{"formula": "BSe (boron monoselenide)", "sg": "Fmm2", "xc": "AFQMC", "atomisation energy per atom [eV atom⁻¹]": 4.550}
{"formula": "In2AlBAs4", "sg": "Amm2", "case": "under biaxial strain of +2.25% in the (001) plane", "xc": "MACE-MPA-0+D3(BJ) (machine-learned potential)", "remark": "without LO-TO splitting", "maximum zone-center phonon frequency (no LO-TO splitting) [cm-1]": 393}
{"formula": "Ag2In", "sg": "Cmcm", "case": "under biaxial strain of -1.5% in the (001) plane", "xc": "SevenNet-0 (machine-learned potential)", "volume per atom [Å^3/atom]": 19.5}
{"formula": "Sc2Ru3In", "sg": "Cmmm", "xc": "r2SCAN", "mass density [g/cm^3]": 8.621, "mean nearest-neighbour (NN) spacing [Å]": 2.754, "length of lattice vector a [Å]": 4.447, "lattice parameter b [Å]": 13.52, "c-axis lattice parameter [Å]": 3.254, "average of the 8 shortest interatomic distances from the In site [Å]": 2.776}
{"formula": "Li2Ta2SeS3", "sg": "P3m1", "case": "+1.5% strain along [1-100], no Poisson relaxation", "xc": "HSE06", "calculated minimum direct energy gap [eV]": 1.630}
{"formula": "LiInO2 (lithium indate)", "sg": "R-3m", "xc": "MACE-MPA-0+D3(BJ) (machine-learned potential)", "remark": "without LO-TO splitting", "maximum zone-center phonon frequency (no LO-TO splitting) [cm-1]": 489}
{"formula": "Mo3P (trimolybdenum phosphide)", "sg": "Pm-3n", "case": "lattice fixed to that of V3P", "xc": "PBEsol+DMFT", "calculated bandgap [eV]": 0.00, "lab value": "unstrained Mo3P (I-42m): band gap 0 eV (a metal, no gap)"}
{"formula": "Ti5Cu3", "sg": "P4/mmm", "xc": "HSE06", "calculated bandgap [eV]": 0.00}